Simulation summary

Within r²SCAN, triclinic copper tungstate (P-1) (remark: not the ground state; doubtful: two programs disagree under PBEsol) is found to have a magnetic moment of 0.17 Bohr magnetons per atom.
Within CAM-B3LYP, LaFeF6 (Fm-3m) (+1.6% equibiaxial strain in (110), other strain components zero) is found to have a magnetic moment of 0.62 Bohr magnetons per atom.
GdCuMnGe2 (I-4m2) ((100) plane strained biaxially by -3.6%) was studied in PBEsol+U, where its magnetic moment equals 2.02 Bohr magnetons per atom.
chi-WCo3 (-3% equibiaxial strain in (0001), other strain components zero) was studied in LDA, where its magnetic moment equals 0.00 Bohr magnetons per atom.